At the HSE06 level, a neutral vanadium-on-Ta antisite (site 3 of 5) in trigonal VTa5C3 (space group P3m1, trigonal) (36-atom supercell) shows a density of electronic states g(E) within roughly 0.4 eV on either side of the Fermi level of 0.253 states/eV per atom.

At the r2SCAN level, a (010)-oriented surface of monoclinic Sr2ZnNBi (space group P21/m, monoclinic) (8.4 Å thick film) shows an ionization energy of 3.62 eV.